DFT results

- Au5AgGa (P4/mmm): r²SCAN lattice parameter along the a axis 4.206 Å, c lattice constant 7.126 Å
- Pb2SSe (Cm): r²SCAN lattice parameter along the a axis 14.27 Å, b-axis lattice constant 4.294 Å, c lattice constant 12.19 Å, conventional-cell β 115.4 deg
- tetragonal Al4Ca2Ga3Zn (P-4m2): r²SCAN lattice parameter along the a axis 4.248 Å, c lattice constant 10.94 Å
- TiNb3Co8 (P3m1): r²SCAN (remark: doubtful) lattice parameter along the a axis 4.784 Å, c lattice constant 7.783 Å
- monoclinic Fe17Ga6Ni (C2): r²SCAN lattice parameter along the a axis 9.874 Å, b-axis lattice constant 8.990 Å, c lattice constant 6.638 Å
- trigonal molybdenum mononitride (MoN) (P3m1), H(N), 1 out of 18: r²SCAN lattice parameter along the a axis 2.860 Å, c lattice constant 2.831 Å, mean distance between the dopant and its 6 nearest neighbours 2.163 Å, relative variation of the volume per atom -0.446 %
- cubic BaCaInZn (F-43m): r²SCAN lattice parameter along the a axis 7.982 Å
- monoclinic Al4As4GaN (Cm): r²SCAN lattice parameter along the a axis 12.71 Å, b-axis lattice constant 3.828 Å, c lattice constant 9.398 Å, conventional-cell β 120.3 deg